First-principles data

| Compound | Space group | Case | Method | Remark | net spin magnetisation per cell [μB] | Maximum site-projected spin moment [μB] |
|---|---|---|---|---|---|---|
| wurtzite ZnO | P63mc | substitutional niobium impurity at the zinc site (Nb_{Zn}), 1 in 18 | r2SCAN | doubtful: the moment doesn't fit the electron count, so bands are partly filled on this k-mesh | 2.037 | 1.479 |